DFT results

r2SCAN with semicore states predicts that a Zn atom (bonded to 4 O at 1.95 to 2.09 Å) in amorphous InGaZnO4 of low density (4.75 g/cm³) (defect-free, quenched sample 5) (remark: such values missed their lab check; a learned potential made the glass) has a quadrupole coupling C_Q of ⁶⁷Zn of 24.2 MHz.